Computed values

gaseous Hf(OtBu)2, name: bis(tert-butoxo)hafnium by binary-encounter-Bethe (BEB) theory on Hartree-Fock orbitals with an ωB97M-V threshold (remark: not checked against measurements; Hartree-Fock's electronic state may differ from DFT's) => σ_max (total electron-impact ionization) 28.4 Å², electron energy at the peak of the ionisation cross section 75 eV
gaseous Mn(allyl), name: (allyl)manganese by binary-encounter-Bethe (BEB) theory on Hartree-Fock orbitals with an ωB97M-V threshold (remark: not checked against measurements; Hartree-Fock's electronic state may differ from DFT's) => σ_max (total electron-impact ionization) 11.3 Å², electron energy at the peak of the ionisation cross section 68 eV
gaseous GaMe2(OMe), name: methoxodimethylgallium by binary-encounter-Bethe (BEB) theory on Hartree-Fock orbitals with an ωB97M-V threshold (remark: not checked against measurements) => σ_max (total electron-impact ionization) 13.1 Å², electron energy at the peak of the ionisation cross section 80 eV
gaseous SnMe2F2, name: difluorodimethyltin by binary-encounter-Bethe (BEB) theory on Hartree-Fock orbitals with an ωB97M-V threshold (remark: not checked against measurements) => σ_max (total electron-impact ionization) 10.2 Å², electron energy at the peak of the ionisation cross section 88 eV
gaseous Ru(OAc), name: (acetato)ruthenium by binary-encounter-Bethe (BEB) theory on Hartree-Fock orbitals with an ωB97M-V threshold (remark: not checked against measurements; Hartree-Fock's electronic state may differ from DFT's) => σ_max (total electron-impact ionization) 13.3 Å², electron energy at the peak of the ionisation cross section 84 eV
gaseous Cu(acac)(CO), name: (acetylacetonato)(carbonyl)copper by binary-encounter-Bethe (BEB) theory on Hartree-Fock orbitals with an ωB97M-V threshold (remark: not checked against measurements; Hartree-Fock's electronic state may differ from DFT's) => σ_max (total electron-impact ionization) 18.3 Å², electron energy at the peak of the ionisation cross section 96 eV
gaseous ZnMe(NSi2H6), name: (disilylamido)(methyl)zinc by binary-encounter-Bethe (BEB) theory on Hartree-Fock orbitals with an ωB97M-V threshold (remark: not checked against measurements) => σ_max (total electron-impact ionization) 15.4 Å², electron energy at the peak of the ionisation cross section 72 eV
gaseous TiHCl, name: chlorohydridotitanium by binary-encounter-Bethe (BEB) theory on Hartree-Fock orbitals with an ωB97M-V threshold (remark: not checked against measurements; Hartree-Fock's electronic state may differ from DFT's) => σ_max (total electron-impact ionization) 7.63 Å², electron energy at the peak of the ionisation cross section 68 eV
gaseous TiCl3(OSiH3), name: trichloro(siloxo)titanium by binary-encounter-Bethe (BEB) theory on Hartree-Fock orbitals with an ωB97M-V threshold (remark: not checked against measurements; Hartree-Fock's electronic state may differ from DFT's) => σ_max (total electron-impact ionization) 16.6 Å², electron energy at the peak of the ionisation cross section 75 eV
gaseous Si(O)Me, name: methyloxosilicon by binary-encounter-Bethe (BEB) theory on Hartree-Fock orbitals with an ωB97M-V threshold (remark: not checked against measurements) => σ_max (total electron-impact ionization) 7.27 Å², electron energy at the peak of the ionisation cross section 76 eV
gaseous Zn(OH)(iPr-amd), name: (N,N'-diisopropylacetamidinato)(hydroxo)zinc by binary-encounter-Bethe (BEB) theory on Hartree-Fock orbitals with an ωB97M-V threshold (remark: not checked against measurements) => σ_max (total electron-impact ionization) 27.7 Å², electron energy at the peak of the ionisation cross section 82 eV
gaseous WBr5, name: tungsten pentabromide by binary-encounter-Bethe (BEB) theory on Hartree-Fock orbitals with an ωB97M-V threshold (remark: not checked against measurements; its ionization threshold is unsure; Hartree-Fock's electronic state may differ from DFT's) => σ_max (total electron-impact ionization) 23.2 Å², electron energy at the peak of the ionisation cross section 64 eV